HSE predicts that BaMgPtGe₂ (I4̄m2, tetragonal) has a density of states within about 0.2 eV of the Fermi energy of 0.325 states/eV per atom. GGA-PBEsol predicts that CoPt (P-3m1) has a density of states within about 0.2 eV of the Fermi energy of 0.711 states/eV per atom, an average Fermi velocity of 4.881 10⁵ m/s, a spin polarisation near the Fermi level of -44.43 %, a Hill-averaged shear modulus GH of 92.71 GPa, a Young's modulus E in the Hill approximation of 248.3 GPa and an elastic tensor component C11 of 466.0 GPa. In experiments on CoPt (phase not stated), the Young's modulus is 196.13 GPa (tempered after quenching, partly ordered). GGA-PBEsol gives La₂Rh₂Au (Cmmm, orthorhombic) a density of states within about 0.2 eV of the Fermi energy of 0.702 states/eV per atom, a Hill-averaged shear modulus GH of 23.87 GPa, a Young's modulus E in the Hill approximation of 65.83 GPa, a VRH Poisson's ratio of 0.379, a vL (polycrystal) of 3.463 km/s and an aggregate shear-wave velocity VS of 1.529 km/s. HSE12 predicts that TaNbCo(110) surface (Fmmm, orthorhombic) (6.4 Å slab) has a density of states within about 0.2 eV of the Fermi energy of 0.565 states/eV per atom. EV93 gives the (100) surface of Cu5In (Cmmm) (7.6 Å film) (remark: doubtful) a density of states within about 0.2 eV of the Fermi energy of 0.343 states/eV per atom. r²SCAN predicts that Ti₃WRu₄(112̄0) surface (R3̄m, rhombohedral) (10.8 Å slab) has a density of states within about 0.2 eV of the Fermi energy of 0.566 states/eV per atom. LDA gives a freestanding sheet of Nb₂CSe₂ (R3̄m, rhombohedral) (layer count 2) a density of states within about 0.2 eV of the Fermi energy of 0.237 states/eV per atom. HSE12s gives Ni₂CuSn₄(0001) surface (R3̄m, rhombohedral) (8.6 Å slab) a density of states within about 0.2 eV of the Fermi energy of 0.526 states/eV per atom. MS1 predicts that BaPt₂Al₂(100) surface (P4/nmm, tetragonal) (4.4 Å slab) has a density of states within about 0.2 eV of the Fermi energy of 0.384 states/eV per atom. optB88-vdW predicts that HfNb₃C₂N₂(010) surface (Cm, monoclinic) (7.7 Å slab) has a density of states within about 0.2 eV of the Fermi energy of 0.492 states/eV per atom. GGA-PBEsol predicts that La₂Pd₂Sn(100) surface (P4/mbm, tetragonal) (7.8 Å slab) has a density of states within about 0.2 eV of the Fermi energy of 0.627 states/eV per atom. r2SCAN+rVV10 gives a freestanding sheet of As₃Se₄ (R3̄m, rhombohedral) (1 ML) a density of states within about 0.2 eV of the Fermi energy of 0.409 states/eV per atom.